According to HSE, NiCr2 in #69 has a ΔHf of 0.9 eV/atom.
At the AM05 level, Al2Sc2Zr in I4/mmm shows a ΔHf of -0.2 eV/atom.
According to HSE, InAuSc in #216 (remark: doubtful: it includes the strain energy of another functional's geometry) has a ΔHf of -0.6 eV/atom.
According to r2SCAN+D3(BJ), CaZnSe2 in R-3m has a ΔHf of -1.4 eV/atom.